Task: estimate the PBEsol ΔSCF on r2SCAN+rVV10 geometries result for a surface Ga atom (bonded to 3 N, and to Cl of the adsorbate; 0.1 Å below the adsorbate-free surface's top heavy atom; one of 2 alike) beside intact adsorbed TiCl4 on bare GaN(10-10) (coverage 1.01 per nm²) (remark: its lab check passed, but had no case like this; partly dissociated, with a bond stretched by over 18%).
Answer: Ga 2p3/2 core-level shift with respect to the substrate line 0.90 eV

Q: What does r2SCAN ΔSCF on r2SCAN+rVV10 geometries give for a surface Ga atom (bonded to 2 O and 2 F, and to 2 Cl of the adsorbate; 0.9 Å below the adsorbate-free surface's top heavy atom) beside reacted HfCl4 (split into Cl3Hf (on F and Ga) and Cl (on Ga)) on fluorinated β-Ga2O3(010) surface carrying 2.9 terminal plus 8.7 bridging F per nm² (coverage 0.73 per nm²) (remark: its lab check passed, but had no case like this; the surface is metastable, as it has a lower form; other products may be lower)?
A: The Ga 2p3/2 core-level shift with respect to the substrate line is 0.78 eV, the initial-state Ga 2p3/2 chemical shift referenced to the substrate signal is 0.67 eV and the core-hole screening contribution to the Ga 2p3/2 BE shift relative to the substrate signal is 0.11 eV.